Rb2GeCl4 [Pnma] / r2SCAN+rVV10 / bulk modulus K: 17 GPa